Simulation summary

Q: What does transition-state theory on rev-vdW-DF2//r²SCAN+rVV10 give for MoF6 adsorbed on a full inhibitor layer of 3-hexyne (bound by hexyne → C6H9* + ½ H2; 3.4 per nm²), less one molecule per cell, on clean W(110) surface (1.48 nm² slab cell, gas phase at 10 Pa) (remark: not checked against measurements; with estimated vibrations)?
A: The log10 of the equilibrium fractional coverage by the intact molecule at 400 °C, ignoring reactions is 0.0.